Computed values

aqueous-phase [Ni(CH$_{4}$N$_{2}$S)(H$_{2}$O)$_{5}$]2+, octahedral, triplet, ligand bound by 1 S; ligand, in any protonation state: thiourea
functional: B3LYP-D4/C-PCM with 12 explicit outer waters
mean bond length from Ni to the ligand's S: 2.468 Å
mean bond length from Ni to water: 2.104 Å
number of hydrogen bonds donated to the outer waters: 9
number of hydrogen bonds accepted from the outer waters: 3